Within DFT (PBE), an isolated sheet of Hf$_{2}$TiS$_{3}$Se$_{3}$ (biaxial in-plane strain ε = +3%) is found to have an average distance from each atom to its closest neighbor of 2.546 Å, a height difference Δz between the highest and lowest atoms of 2.896 Å, a minimum first-shell coordination distance d$_{min}$ of Ti of 2.493 Å and a maximum first-shell Ti–neighbour separation r$_{max}$ of 2.614 Å.
CsPbIClBr in Pmmm (+1.5% shear strain between [010] and [100]) was studied in DFT (PBEsol), where its average distance from each atom to its closest neighbor equals 3.148 Å, its minimum first-shell coordination distance d$_{min}$ of Cl equals 2.802 Å and its maximum first-shell Cl–neighbour separation r$_{max}$ equals 2.802 Å.
An isolated sheet of TaMoTe$_{4}$ was studied in DFT (PBEsol), where its average distance from each atom to its closest neighbor equals 2.729 Å, its height difference Δz between the highest and lowest atoms equals 3.802 Å, its a equals 3.540 Å, its lattice constant b equals 6.124 Å and its average of the 3 shortest interatomic distances from the Te site equals 2.749 Å.
LaCo$_{2}$As$_{2}$ in I4/mmm, tetragonal ((001) biaxial strain, ε$_{∥}$ = +3%, ε$_{⊥}$ = 0) was studied in DFT (PBEsol), where its average distance from each atom to its closest neighbor equals 2.540 Å, its minimum first-shell coordination distance d$_{min}$ of As equals 2.358 Å and its maximum first-shell As–neighbour separation r$_{max}$ equals 2.358 Å.
Within DFT (PBE), an isolated sheet of InSe (uniaxial strain ε$_{yy}$ = -1.6%, y in-plane and ⊥ shortest lattice vector) is found to have an average distance from each atom to its closest neighbor of 2.671 Å, a height difference Δz between the highest and lowest atoms of 5.399 Å, a minimum first-shell coordination distance d$_{min}$ of Se of 2.671 Å, a maximum first-shell Se–neighbour separation r$_{max}$ of 2.681 Å and an in-plane transverse strain of 0.468 %.
TaNb$_{2}$P$_{3}$ in Imm2, orthorhombic ([010], [100] shear strain component = +2.25%) was studied in DFT (PBEsol), where its average distance from each atom to its closest neighbor equals 2.498 Å, its minimum first-shell coordination distance d$_{min}$ of P equals 2.496 Å and its maximum first-shell P–neighbour separation r$_{max}$ equals 2.550 Å.
Within DFT-LDA, Pb3Se2Te in C2/m (+2% biaxial strain in the (001) plane, other dimensions held) is found to have an average distance from each atom to its closest neighbor of 3.072 Å, a minimum first-shell coordination distance d$_{min}$ of Te of 3.186 Å and a maximum first-shell Te–neighbour separation r$_{max}$ of 3.202 Å.
ordered MoReS$_{2.5}$Se$_{1.5}$ in Cm, monoclinic ((100) biaxial strain, ε$_{∥}$ = +3.6%, ε$_{⊥}$ = 0) was studied in PBE+D3(BJ), where its average distance from each atom to its closest neighbor equals 2.434 Å, its minimum first-shell coordination distance d$_{min}$ of Se equals 2.518 Å and its maximum first-shell Se–neighbour separation r$_{max}$ equals 2.558 Å.
CrTiN$_{2}$ in P4/mmm, tetragonal (ε = +3.6% along [001], all other strain components zero) was studied in DFT (PBEsol), where its average distance from each atom to its closest neighbor equals 2.079 Å, its minimum first-shell coordination distance d$_{min}$ of Ti equals 2.079 Å and its maximum first-shell Ti–neighbour separation r$_{max}$ equals 2.140 Å.
Hf$_{6}$FeTeS in P$\bar{6}$, hexagonal was studied in r2SCAN meta-GGA (remark: doubtful), where its average distance from each atom to its closest neighbor equals 2.658 Å.
Within DFT (PBE), alpha-quartz SiO$_{2}$ ((0001) biaxial strain, ε$_{∥}$ = +1.6%, ε$_{⊥}$ = 0) is found to have an average distance from each atom to its closest neighbor of 1.626 Å, a minimum first-shell coordination distance d$_{min}$ of Si of 1.626 Å and a maximum first-shell Si–neighbour separation r$_{max}$ of 1.628 Å.
Within PBE+D3(BJ), GeSe$_{2}$ in P4$_{2}$/nmc, tetragonal (keeping the GeS$_{2}$ lattice) is found to have an average distance from each atom to its closest neighbor of 2.350 Å and an average of the 2 shortest interatomic distances from the Se site of 2.350 Å.